[r²SCAN+U+rVV10 and HSE06] CoMoTeO6 in P21212: high-frequency relative permittivity = 4.43, vibrational part of the static dielectric constant = 10.1, refractive index n = 2.11, birefringence = 0.247, optical reflectivity at photon energies below Eg = 0.127, electronic dipole polarizability = 14.7 Å³ per formula unit
[DFT-HSE06] FeMg2H6 in Fm-3m: high-frequency relative permittivity = 4.56, refractive index n = 2.14, birefringence = 0.000, optical reflectivity at photon energies below Eg = 0.131, electronic dipole polarizability = 8.33 Å³ per formula unit
[DFT-r2SCAN] Sc2TeO6 in P321: high-frequency relative permittivity = 4.06, vibrational part of the static dielectric constant = 10.5, refractive index n = 2.02, birefringence = 0.056, optical reflectivity at photon energies below Eg = 0.113, electronic dipole polarizability = 12.9 Å³ per formula unit
[DFT-HSE06] TiLu2O5 in Pnma: high-frequency relative permittivity = 3.96, refractive index n = 1.99, birefringence = 0.024, optical reflectivity at photon energies below Eg = 0.110, electronic dipole polarizability = 12.1 Å³ per formula unit